Calculations on P4mm BaTiO3(110) on Pnma YScO3(001) with r2SCAN+rVV10 yield a work of separation W_sep of 2.72 J/m², a smallest cross-interface atomic separation of 2.05 angstrom and an interface dipole of -0.25 eV.